Calculated properties

When hydroxylated anatase-phase TiO2(001), 4.7 terminal OH per nm², after adsorbing 4.7 HCl per nm² (1.28 nm² cell) is calculated with r²SCAN+rVV10 (remark: from a provisional projection), the baseline mean ICOHP per surviving O–Ti back bond, prior to modification, surface O that goes on to bond 1 added H is -6.20 eV and the post-modification mean ICOHP of surviving back bonds to Ti at surface O bonded to 1 added H is -3.71 eV.